Simulation summary

tetragonal K2CdO2 (No. 139); r2SCAN (remark: doubtful); hole mass (harmonic mean over directions): 2.421 m_e
rhombohedral Cu2TiCl6 (No. 146); rVV10 (remark: doubtful); hole mass (harmonic mean over directions): 1.437 m_e
orthorhombic ordered AlP0.8Sb0.2 (No. 44); LDA; hole mass (harmonic mean over directions): 0.337 m_e
monoclinic BeZn3At8 (No. 5); optB86b-vdW; hole mass (harmonic mean over directions): 0.483 m_e
tetragonal Ca2SrSn2O7 (No. 139); WC; hole mass (harmonic mean over directions): 1.188 m_e
PbCdSSe (P3m1); r2SCAN; hole mass (harmonic mean over directions): 0.803 m_e
rhombohedral ordered Cd0.5Hg0.25Zn0.25S (No. 160); PBEsol; hole mass (harmonic mean over directions): 0.221 m_e; shear modulus (Hill average): 19.26 GPa; Young's modulus (Hill average): 52.49 GPa; elastic constant C11: 91.53 GPa; elastic constant C12: 47.69 GPa
rhombohedral TaTe2H (No. 160); SCAN (remark: doubtful); hole mass (harmonic mean over directions): 0.399 m_e
AgAlCOCl4 (P-1); HSE06+D3(BJ) (remark: doubtful); hole mass (harmonic mean over directions): 5.054 m_e
SrCaSc2P2O2 (Pm); PBEsol; hole mass (harmonic mean over directions): 0.550 m_e; shear modulus (Hill average): 9.47 GPa; Young's modulus (Hill average): 26.88 GPa; highest zone-centre vibration of the computed cell: 582.7 cm⁻¹; Poisson's ratio (Hill average): 0.419; longitudinal speed of sound in a polycrystal: 4.805 km/s
monoclinic Zn2SnTe2Se2 (No. 3); HSE06; hole mass (harmonic mean over directions): 0.261 m_e; energy of mixing from Zn2SnSe4 and Zn2SnTe4 in the P-42m structure: 15.92 meV/atom
trigonal CdGeTeO6 (No. 149); MS0; hole mass (harmonic mean over directions): 1.124 m_e
tetragonal Al3BN2P2 (No. 115); r2SCAN (remark: doubtful); hole mass (harmonic mean over directions): 0.437 m_e
orthorhombic AlGa4N3O3 (No. 25); HSE06 (remark: doubtful); hole mass (harmonic mean over directions): 2.275 m_e
cubic Cs2SiH6 (No. 225); PBEsol; hole mass (harmonic mean over directions): 1.785 m_e; shear modulus (Hill average): 9.41 GPa; Young's modulus (Hill average): 24.15 GPa; elastic constant C11: 30.31 GPa; elastic constant C12: 12.79 GPa; elastic constant C44: 9.87 GPa
monoclinic BaAlGaO4 (No. 9); HSE06; hole mass (harmonic mean over directions): 1.620 m_e; shear modulus (Hill average): 38.79 GPa; Young's modulus (Hill average): 100.9 GPa; highest zone-centre vibration of the computed cell: 891.4 cm⁻¹; energy of mixing from BaAl2O4 and BaGa2O4 in the Ama2 structure: 3.752 meV/atom; Poisson's ratio (Hill average): 0.300
tetragonal ZrPbO4 (No. 119); r2SCAN (remark: doubtful); hole mass (harmonic mean over directions): 1.392 m_e
orthorhombic ScNbO4 (No. 30); r2SCAN (remark: doubtful); hole mass (harmonic mean over directions): 3.154 m_e
orthorhombic BaIn2Se2Te2 (No. 66); r²SCAN+D3(BJ)-ATM; hole mass (harmonic mean over directions): 0.762 m_e
Ag2CdGeSe4 (I-4); r2SCAN; hole mass (harmonic mean over directions): 0.251 m_e
monoclinic ordered Cs1.5Rb0.5TlInTe2 (No. 6); HSE06; hole mass (harmonic mean over directions): 0.933 m_e; energy of mixing from Cs2TlInTe2 and Rb2TlInTe2 in the Pm structure: -0.988 meV/atom
tetragonal RbK4CuO2Te (No. 123); MGGAC (remark: doubtful); hole mass (harmonic mean over directions): 3.618 m_e
K2Na2SeTe (P4mm); r²SCAN+D3(BJ) (remark: doubtful); hole mass (harmonic mean over directions): 0.862 m_e
orthorhombic perovskite YGaO3; PBEsol; hole mass (harmonic mean over directions): 1.140 m_e; shear modulus (Hill average): 87.50 GPa; Young's modulus (Hill average): 228.0 GPa; Poisson's ratio (Hill average): 0.303; longitudinal speed of sound in a polycrystal: 7.018 km/s; transverse speed of sound in a polycrystal: 3.732 km/s
monoclinic NaLi2V3O6 (No. 8); PBEsol; hole mass (harmonic mean over directions): 0.951 m_e; shear modulus (Hill average): 113.0 GPa; Young's modulus (Hill average): 278.3 GPa; Poisson's ratio (Hill average): 0.232; longitudinal speed of sound in a polycrystal: 8.376 km/s
hexagonal B4AsP3 (No. 186); r2SCAN; hole mass (harmonic mean over directions): 0.327 m_e; highest zone-centre vibration of the computed cell: 798.5 cm⁻¹; energy of mixing from BP and BAs in the P63mc structure: 6.823 meV/atom
monoclinic CsRbPb2STe2 (No. 8); r2SCAN; hole mass (harmonic mean over directions): 1.016 m_e; highest zone-centre vibration of the computed cell: 227.8 cm⁻¹; energy of mixing from Cs2Pb2STe2 and Rb2Pb2STe2 in the C2/m structure: 2.070 meV/atom
monoclinic HgPbS2 (No. 8); r2SCAN; hole mass (harmonic mean over directions): 0.491 m_e
rhombohedral ordered In0.4Ga0.4Al0.2P (No. 160); HLE17; hole mass (harmonic mean over directions): 0.281 m_e
orthorhombic Cs2AgTaSe4 (No. 70); r2SCAN; hole mass (harmonic mean over directions): 1.432 m_e; shear modulus (Hill average): 6.78 GPa; Young's modulus (Hill average): 17.63 GPa; highest zone-centre vibration of the computed cell: 282.3 cm⁻¹; Poisson's ratio (Hill average): 0.300; longitudinal speed of sound in a polycrystal: 2.184 km/s
trigonal CsRbTeF6 (No. 143); r2SCAN (remark: doubtful); hole mass (harmonic mean over directions): 7.014 m_e
orthorhombic Zr3P2O3 (No. 63); PBEsol (remark: doubtful: the gap is so narrow that the bands may be inverted); hole mass (harmonic mean over directions): 1.637 m_e